{"compound": "Sr4AuCd3", "space_group": "Pmm2", "method": "PBEsol", "remark": "doubtful: it relaxed to a cell whose proportions differ from the given one's by over 8%; without LO-TO splitting", "top zone-centre optical mode [cm⁻¹]": 127}
{"compound": "Ca3MgO", "space_group": "Pm-3m", "method": "PBEsol", "remark": "without LO-TO splitting", "top zone-centre optical mode [cm⁻¹]": 254}
{"compound": "MgCrFe2B4", "space_group": "Pmmm, #47", "method": "SevenNet-0 (machine-learned potential)", "remark": "without LO-TO splitting", "top zone-centre optical mode [cm⁻¹]": 948}
{"compound": "C8H6O2", "space_group": "P21/c", "method": "HSE06+D3(BJ)", "remark": "without LO-TO splitting", "top zone-centre optical mode [cm⁻¹]": 3300}